tetragonal TiCu2Al3 (P4/mmm, No. 123)
functional: DFT-HSE06
density of states within about 0.2 eV of the Fermi level: 0.259 states/eV per atom

In2B2PSb3 (P3m1)
functional: DFT-r2SCAN
density of states within about 0.2 eV of the Fermi level: 0.152 states/eV per atom

trigonal HfPt2Se5Te (P3m1, No. 156), -2.4% biaxial strain parallel to (0001), zero out-of-plane strain
functional: vdW-DF3-opt2
density of states within about 0.2 eV of the Fermi level: 0.218 states/eV per atom
energy relative to the unstrained cell: 15.91 meV/atom
mean in-plane stress, positive in tension: -4.539 GPa

CoCuSn2 (I-4m2)
functional: DFT (LDA)
density of states within about 0.2 eV of the Fermi level: 0.780 states/eV per atom
mean Fermi velocity: 3.446 10⁵ m/s
spin polarisation near the Fermi level: -16.60 %
largest spin moment on one atom: 0.345 μB

orthorhombic Rh2Ni (Immm, No. 71)
functional: vdW-DF-cx
density of states within about 0.2 eV of the Fermi level: 1.735 states/eV per atom
mean Fermi velocity: 2.636 10⁵ m/s

trigonal HfTiSe2Te2 (P-3m1, No. 164), uniaxial [11-20] strain of +1%
functional: BEEF-vdW
density of states within about 0.2 eV of the Fermi level: 0.485 states/eV per atom
energy relative to the unstrained cell: 0.474 meV/atom
uniaxial stress, positive in tension: 0.718 GPa

monoclinic Ca2ZnAl6 (C2/m, No. 12)
functional: DFT-HSE06
density of states within about 0.2 eV of the Fermi level: 0.309 states/eV per atom

tetragonal AgCu8 (I4/mmm, No. 139)
functional: DFT-r2SCAN
density of states within about 0.2 eV of the Fermi level: 0.290 states/eV per atom

tetragonal AgMn2GaTe4 (I-42m, No. 121)
functional: optB88-vdW
remark: not the ground state
density of states within about 0.2 eV of the Fermi level: 0.144 states/eV per atom
spin polarisation near the Fermi level: -4.50 %
largest spin moment on one atom: 4.205 μB

orthorhombic TiCuZnCd (Pmmm, No. 47), cell parameters taken from TiCuZnAl
functional: rSCAN
density of states within about 0.2 eV of the Fermi level: 0.998 states/eV per atom
mean Fermi velocity: 3.281 10⁵ m/s

tetragonal Ni2InAuSn2 (P-4m2, No. 115), cell parameters taken from Cu2InAuSn2
functional: BLYP
density of states within about 0.2 eV of the Fermi level: 0.688 states/eV per atom

orthorhombic RuIn2 (Fddd, No. 70), under 3 GPa pressure
functional: DFT-PBEsol
density of states within about 0.2 eV of the Fermi level: 0.126 states/eV per atom